First-principles data

Crystal & Space group & Case & Theory & Remark & Result \\
\hline
rhombohedral ZnNi$_{4}$O$_{8}$ & R$\bar{3}$m, no. 166 & - & r2SCAN+U & - & theoretical density 5.20 g/cc; energy above the convex hull of competing phases 89 meV atom⁻¹ \\
rhombohedral Sb$_{2}$Te$_{2}$S & R$\bar{3}$m, no. 166 & - & r2SCAN+rVV10 & - & theoretical density 5.88 g/cc; energy above the convex hull of competing phases 2 meV atom⁻¹; crystal binding energy relative to isolated atoms 2.92 eV per atom \\
monoclinic Ca$_{2}$NdRuO$_{6}$ & Pc, no. 7 & - & r2SCAN+rVV10, Reuss's bound at 300 K & - & r2SCAN Reuss-averaged bulk modulus at room temperature 142.1 GPa \\
orthorhombic K$_{2}$Mg$_{3}$H$_{8}$ & Cmmm, no. 65 & - & r²SCAN & the crystal is unstable & energy cost of H$_{2}$ loss 0.48 eV per molecule \\
monoclinic Hf$_{3}$SnO$_{8}$ & P2, no. 3 & - & HSE06 & - & computed band gap E$_{g}$ 5.5 eV \\
monoclinic Y$_{2}$O$_{2}$(O$_{2}$) & C2/m, no. 12 & (1 1 $\bar{1}$)-oriented surface & r²SCAN & - & ionization potential (IP) 5.3 eV \\
Ba2SrO3 & Immm & (103) surface & r²SCAN & - & γ$_{surf}$ 0.5 J/m2 \\
orthorhombic Ni$_{5}$GeO$_{4}$(BO$_{3}$)$_{2}$ & Pnma, no. 62 & double counting: following, bands: r2scan, kelvin: 600 & r2SCAN+DMFT at 600 K, paramagnetic & - & paramagnetic bandgap E$_{g}$ calculated with DMFT 4.7 eV; maximum persistent local magnetic moment along one axis in the paramagnetic state (DMFT) 1.89 μ_B; maximum instantaneous local moment along a single axis (DMFT) 1.92 μ_B \\
AgBC4N4 & P-43m & - & r²SCAN & - & net magnetization 0.0 μB/atom \\
orthorhombic InAlN$_{2}$ (1 3 0) surface & Pmc2$_{1}$, no. 26 & - & r²SCAN & - & γ$_{surf}$ 1.9 J/m2 \\
La3PdIn & Pm-3m & - & r²SCAN & - & mean atomic volume 36 A^3/atom \\
trigonal ScRh$_{3}$Al$_{2}$ & P$\bar{3}$m1, no. 164 & - & r²SCAN & - & theoretical density 7.92 g/cc; energy above the convex hull of competing phases 6 meV atom⁻¹; crystal binding energy relative to isolated atoms 5.75 eV per atom; N(E$_{F}$) 0.17 per eV per atom \\
LaNbSi & P4/nmm & - & PBEsol & - & computed band gap E$_{g}$ 0.0 eV \\
monoclinic Ag$_{2}$CdSiSeS$_{3}$ & Cm, no. 8 & - & HSE06 & - & computed band gap E$_{g}$ 1.8 eV \\
monoclinic Sr$_{2}$Fe$_{2}$Si$_{2}$C & C2/m, no. 12 & - & r²SCAN & - & net magnetization 0.0 μB/atom \\
monoclinic In$_{2}$AlAsSe$_{3}$ & Cm, no. 8 & - & r2SCAN+rVV10 & - & bulk elastic modulus 36 GPa \\
triclinic Fe$_{7}$Al$_{12}$ (1 0 0) surface & P$\bar{1}$, no. 2 & - & PBEsol & - & γ$_{surf}$ 1.9 J/m2 \\
monoclinic Ag$_{2}$In$_{2}$SeS$_{3}$ & C2, no. 5 & - & r2SCAN+rVV10 & - & net magnetization 0.0 μB/atom \\
monoclinic RbV$_{5}$Se$_{8}$ & C2/m, no. 12 & - & PBEsol+DMFT at 600 K with a fixed double counting, paramagnetic & - & DMFT-calculated electronic gap of the paramagnet 0.0 eV; DMFT mass enhancement 4.06; Sommerfeld coefficient γ per formula unit from DMFT 249.3 mJ/(mol K²); DMFT local moment μ$_{loc}$ (instantaneous) 2.404 μ_B; local magnetic moment at long times in dynamical mean-field theory 1.82 μ_B \\
NiAs-type manganese(II) selenide (10$\bar{1}$2) surface & - & - & r²SCAN & - & γ$_{surf}$ 0.6 J/m2 \\
monoclinic Ba$_{3}$CaP$_{2}$Cl$_{2}$ & Cm, no. 8 & - & diffusion Monte Carlo on cohesion (with LDA's fixed nodes, against r2SCAN+rVV10) & - & change in cohesive energy on going from DFT to diffusion QMC -0.21 eV per atom \\
trigonal lithium hexafluorostannate & P$\bar{3}$1m, no. 162 & - & the RPA on formation and cohesion (on r2SCAN's orbitals) & - & RPA cohesive energy 4.10 eV per atom \\
cubic Ta$_{3}$Al$_{2}$C & P4$_{1}$32, no. 213 & - & PBEsol+DMFT at 600 K with a fixed double counting, paramagnetic & - & DMFT-calculated electronic gap of the paramagnet 0.0 eV; DMFT mass enhancement 1.06; Sommerfeld coefficient γ per formula unit from DMFT 3.9 mJ/(mol K²); maximum instantaneous local moment along a single axis (DMFT) 1.66 μ_B; maximum persistent local magnetic moment along one axis in the paramagnetic state (DMFT) 0.07 μ_B \\
MgVO3 & Cmcm & (111) surface & r²SCAN & - & ionization potential (IP) 4.4 eV \\